At the PET-OMat-S (machine-learned potential) level, the Sc₄AgZn (110) surface (P4/mmm, no. 123) (6.9 Å thick layer) shows a surface energy of 0.97 J/m².
At the r²SCAN+D3(BJ) level, a Bi-on-Se substitution (site 2 of 4) in SiSe₂ (P2₁/c, no. 14) (1 in every 16 substituted) (remark: doubtful) shows a lattice constant b of 16.95 Å.